DFT results

* LuCuAuIn (space group F-43m): PBEsol energy of mixing from LuAu2In and LuCu2In in the Fm-3m structure 11.22 meV/atom, Poisson's ratio (Hill average) 0.372, longitudinal speed of sound in a polycrystal 3.471 km/s, transverse speed of sound in a polycrystal 1.567 km/s, elastic Debye temperature 199.4 K